| formula | symmetry | system | functional | remark | result |
|---|---|---|---|---|---|
| amorphous phase of In-Ga-Zn-O with 4:2:3 cation stoichiometry | - | O atom (bonded to 2 In and 2 Zn; 3.11 Å from the defect) at an O vacancy (charge 0; the missing O was bonded to 3 In and 1 Zn; nearest metals In at 1.7 Å, In at 2.1 Å, Zn at 2.4 Å, In at 2.7 Å and Zn at 3.1 Å) | LAK on r2SCAN geometries | such values missed their lab check; a learned potential made the glass; it may ionize in a larger cell | ¹⁷O quadrupole coupling constant (C_Q) 2.22 MHz |
| amorphous InGaZnO4 of low density (5.53 g/cm³) | - | O atom (of a hydroxyl; neighbours Ga at 1.87 Å (which has 3 O), In at 2.18 Å (5 O); H at 0.984 Å; 0.98 Å from the defect) at an O vacancy holding two H (charge +2; as one H on metal and a hydroxyl; the missing O was bonded to 3 In and 1 Ga; nearest metals Ga at 1.9 Å, In at 2.3 Å, In at 2.4 Å, In at 2.6 Å and In at 3.5 Å) | r²SCAN | not checked against measurements; a learned potential made the glass; includes a lasting rearrangement of the glass; without the cell's charged background, about 0.2 eV higher per unit of positive charge; with the core hole its sign may differ | initial-state O 1s binding energy relative to the average for oxygen in the defect-free film 0.74 eV; change in the atom's initial-state O 1s binding energy on introducing the defect 1.27 eV |
| Al | Fm-3m | open step along [11-2] on the (111) surface, unreconstructed, one layer high, from the vicinal (354) surface with terraces 11.4 Å wide | RPBE on rescaled PBEsol geometries | rough, as it depends on the slab's thickness; such dipoles came out smaller than the few measured ones | step-edge dipole p_step per unit cell along the step (positive if the work function drops) -0.123 D |
| dissociation of aqueous [Sn(C₃H₄N₂)(H₂O)₃]²⁺ into [Sn(C₃H₄N₂)(OH)(H₂O)₂]⁺ and H⁺ | - | ligand, in any protonation state: pyrazole | r2SCAN-D4/SMD//B3LYP-D4 with 12 explicit outer waters | the same calculation in ωB97M-V/SMD missed its lab check; the method's mean absolute error on like measurements is 2.6 log units | pK_a at 25 °C 0.2 |
| ZrCuGa | P6₃/mmc | - | r²SCAN | not checked against measurements; the lattice has imaginary phonons at 295 K in one or more functionals | a-axis ρ₀λ figure of merit in the constant-mean-free-path approximation 12.0 ×10⁻¹⁶ Ω m²; ρλ along the c axis at constant λ 8.88 ×10⁻¹⁶ Ω m²; (ρ₀λ)_avg, average over transport directions, constant mean free path 10.7 ×10⁻¹⁶ Ω m² |
| gaseous SF5Cl | - | name: chloropentafluorosulfur | B2GP-PLYP-D3(BJ)//ωB97X-D3(BJ) | not checked against measurements | vertical ionisation energy (VIE) 12.76 eV; vertical EA 0.76 eV; vertical detachment energy (VDE) of the anion 4.32 eV |
| Hf₂Hg | I4/mmm | r²SCAN geometry | LAK | the lattice has imaginary phonons at 295 K in one or more functionals | average Fermi velocity 5.37 ×10⁵ m/s |
| ordered Ge₀.₂₅Si₀.₇₅ | P4̄m2 | Cr substituting for Ge, atomically ordered alloy | DD-RSH-CAM | may be too deep; this method missed its lab check on levels | free-to-bound emission linewidth at 300 K (hole capture in charge state -1) 0.21 eV |
| insertion MoOCl₃(g) + SiCl₂(g) → MoO(SiCl₃)Cl₂(g) | - | - | PBE0-D3(BJ)//ωB97X-D3(BJ) | the same calculation in ωB97M-V missed its lab check on activation energies | transition-state enthalpy at 298 K (relative to the separated reactants, doublet path, step 2 of 2) -140.9 kJ/mol |
| C₂H₂(ads) → CHC(ads) + H(ads) on Al-terminated θ-phase CuAl₂(001) | - | - | r2SCAN+rVV10//rev-vdW-DF2 | not checked against measurements; the surface itself rearranges | energy of reaction with all species adsorbed separately 1.12 eV |
| clean C54-TiSi₂(001) | - | reaction HfCl4 → HfCl3* + Cl* at a full inhibitor layer of butanal (bound by butanal → C4H7O* + H*; 3.8 per nm²), less one molecule per cell,, 1.57 nm² supercell | optB88-vdW//r2SCAN+rVV10 | not checked against measurements; other bonds change too; the inhibitors move aside, over an unknown barrier; the slab has a lower form | apparent barrier (transition state vs. separated reactants) -2.17 eV; ΔETS = ETS(with inhibitor) − ETS(without inhibitor), best site on each surface 1.04 eV; reaction energy to the adsorbed products, relative to the separated reactants -2.20 eV |
| wurtzite GaN with Mg on 4.17% of the cation sites and O on 4.17% of the anion sites | - | stress-free, one quasi-random Ga46Mg2N46O2 cell, lowest unconstrained path found for polarization reversal in 48 formula units | LDA | not checked against measurements | transition-state energy for polarization switching, relative to the initial polar state 114.0 meV per formula unit |